Simulation summary

Calculations on the $\mathrm{Tm_{Zn}}$ defect in GaNO$_{2}$Zn$_{2}$ (space group Cmc2$_{1}$) with HSE06 hybrid DFT (remark: 4f levels left out) yield an E(1+/0) - E$_{VBM}$ of 2.61 eV and an E$_{CBM}$ - E(1+/0) of 0.03 eV.